First-principles data

Calculations on NbWC₂ (space group Pmc2₁, No. 26) (4 + 4 superlattice) with r2SCAN yield a mean bond length at the Nb site for 6-fold coordination of 2.261 angstrom.